Task: estimate the HSE06 on r2SCAN+rVV10 geometries result for Zn0.67Mg0.33O in the flat-layer P6_3/mmc-type hexagonal structure (planarity imposed), cation sites 4.17% occupied by Si and 4.17% vacant for charge neutrality (unstressed, disorder represented by a single Zn28Mg16Si2O48 quasirandom cell) (remark: not checked against measurements).
Answer: highest filled level relative to the wurtzite phase's (aligned at the anions) 0.01 eV and lowest empty level relative to the wurtzite phase's (aligned at the anions) 0.07 eV

Task: estimate the HSE06 on r2SCAN+rVV10 geometries result for rock salt ZnO with Na on 8.33% of the cation sites and compensating vacancies on 4.17% of the O sites (stress-free, one quasi-random Zn44Na4O46 cell) (remark: not checked against measurements).
Answer: highest filled level relative to the wurtzite phase's (aligned at the anions) -0.08 eV and lowest empty level relative to the wurtzite phase's (aligned at the anions) 0.05 eV

Task: estimate the HSE06 on r2SCAN+rVV10 geometries result for sphalerite-type GaN with Zn and Sn occupying 12.5% and 12.5% of the cation sublattice, respectively (unstressed, disorder represented by a single Ga36Zn6Sn6N48 quasirandom cell) (remark: not checked against measurements).
Answer: highest filled level relative to the wurtzite phase's (aligned at the anions) -0.23 eV and lowest empty level relative to the wurtzite phase's (aligned at the anions) -0.03 eV

Task: estimate the HSE06 on r2SCAN+rVV10 geometries result for GaN with dual cation substitution by Mg (25%) and Sn (25%) in the layered-hexagonal (h-BN-type) phase, layers held planar (unstressed, disorder represented by a single Ga24Mg12Sn12N48 quasirandom cell) (remark: not checked against measurements).
Answer: highest filled level relative to the wurtzite phase's (aligned at the anions) 0.36 eV and lowest empty level relative to the wurtzite phase's (aligned at the anions) 0.13 eV

Q: What does HSE06 on r2SCAN+rVV10 geometries give for sphalerite-type ZnO with Na and B occupying 16.7% and 16.7% of the cation sublattice, respectively (unstressed, disorder represented by a single Zn32Na8B8O48 quasirandom cell) (remark: not checked against measurements)?
A: The highest filled level relative to the wurtzite phase's (aligned at the anions) is -0.14 eV and the lowest empty level relative to the wurtzite phase's (aligned at the anions) is -0.05 eV.

Q: What does HSE06 on r2SCAN+rVV10 geometries give for GaN with dual cation substitution by Be (25%) and Si (25%) in the layered-hexagonal (h-BN-type) phase, layers held planar (unstressed, disorder represented by a single Ga24Be12Si12N48 quasirandom cell) (remark: not checked against measurements)?
A: The highest filled level relative to the wurtzite phase's (aligned at the anions) is 1.11 eV and the lowest empty level relative to the wurtzite phase's (aligned at the anions) is -0.33 eV.

Task: estimate the HSE06 on r2SCAN+rVV10 geometries result for sphalerite-type Al0.67Sc0.33N with Ca and Ti occupying 4.17% and 4.17% of the cation sublattice, respectively (unstressed, disorder represented by a single Al28Sc16Ti2Ca2N48 quasirandom cell) (remark: not checked against measurements).
Answer: highest filled level relative to the wurtzite phase's (aligned at the anions) 0.14 eV and lowest empty level relative to the wurtzite phase's (aligned at the anions) -0.09 eV

Task: estimate the HSE06 on r2SCAN+rVV10 geometries result for AlN with dual cation substitution by Be (8.33%) and Zr (8.33%) in the layered-hexagonal (h-BN-type) phase, layers held planar (unstressed, disorder represented by a single Al40Be4Zr4N48 quasirandom cell) (remark: not checked against measurements).
Answer: highest filled level relative to the wurtzite phase's (aligned at the anions) 1.11 eV and lowest empty level relative to the wurtzite phase's (aligned at the anions) 0.33 eV

Q: What does HSE06 on r2SCAN+rVV10 geometries give for sphalerite-type GaN with Sr and Hf occupying 8.33% and 8.33% of the cation sublattice, respectively (unstressed, disorder represented by a single Ga40Sr4Hf4N48 quasirandom cell) (remark: not checked against measurements)?
A: The highest filled level relative to the wurtzite phase's (aligned at the anions) is 0.03 eV and the lowest empty level relative to the wurtzite phase's (aligned at the anions) is -0.11 eV.

Task: estimate the HSE06 on r2SCAN+rVV10 geometries result for layered hexagonal (held flat) Zn0.67Mg0.33O with Si on 2.08% of the cation sites and compensating vacancies on 2.08% of the cation sites (stress-free, one quasi-random Zn30Mg16SiO48 cell) (remark: not checked against measurements).
Answer: highest filled level relative to the wurtzite phase's (aligned at the anions) -0.05 eV and lowest empty level relative to the wurtzite phase's (aligned at the anions) 0.12 eV

Q: What does HSE06 on r2SCAN+rVV10 geometries give for NaCl-type ZnO with Sc on 12.5% of cation sites, compensated by 6.25% cation-site vacancies (unstressed, disorder represented by a single Zn39Sc6O48 quasirandom cell) (remark: not checked against measurements)?
A: The highest filled level relative to the wurtzite phase's (aligned at the anions) is 0.05 eV and the lowest empty level relative to the wurtzite phase's (aligned at the anions) is 0.44 eV.

Task: estimate the HSE06 on r2SCAN+rVV10 geometries result for sphalerite-type AlN with Be and Si occupying 16.7% and 16.7% of the cation sublattice, respectively (unstressed, disorder represented by a single Al32Be8Si8N48 quasirandom cell) (remark: not checked against measurements).
Answer: highest filled level relative to the wurtzite phase's (aligned at the anions) -0.35 eV and lowest empty level relative to the wurtzite phase's (aligned at the anions) -1.49 eV

Q: What does HSE06 on r2SCAN+rVV10 geometries give for zinc blende ZnO with Li on 25% of the cation sites and B on 25% of the cation sites (stress-free, one quasi-random Zn24Li12B12O48 cell) (remark: not checked against measurements)?
A: The highest filled level relative to the wurtzite phase's (aligned at the anions) is 0.33 eV and the lowest empty level relative to the wurtzite phase's (aligned at the anions) is -0.10 eV.

Task: estimate the HSE06 on r2SCAN+rVV10 geometries result for rock salt Al0.75Sc0.25N with Zn on 4.17% of the cation sites and Hf on 4.17% of the cation sites (stress-free, one quasi-random Al32Sc12Hf2Zn2N48 cell) (remark: not checked against measurements).
Answer: highest filled level relative to the wurtzite phase's (aligned at the anions) 0.76 eV and lowest empty level relative to the wurtzite phase's (aligned at the anions) -0.62 eV

Q: What does HSE06 on r2SCAN+rVV10 geometries give for Al0.67Sc0.33N with dual cation substitution by Ca (8.33%) and Si (8.33%) in the layered-hexagonal (h-BN-type) phase, layers held planar (unstressed, disorder represented by a single Al24Sc16Si4Ca4N48 quasirandom cell) (remark: not checked against measurements)?
A: The highest filled level relative to the wurtzite phase's (aligned at the anions) is 0.48 eV and the lowest empty level relative to the wurtzite phase's (aligned at the anions) is -0.35 eV.

Q: What does HSE06 on r2SCAN+rVV10 geometries give for layered hexagonal (held flat) AlN with Zn on 12.5% of the cation sites and W on 4.17% of the cation sites (stress-free, one quasi-random Al40Zn6W2N48 cell) (remark: not checked against measurements)?
A: The highest filled level relative to the wurtzite phase's (aligned at the anions) is 0.70 eV and the lowest empty level relative to the wurtzite phase's (aligned at the anions) is -0.06 eV.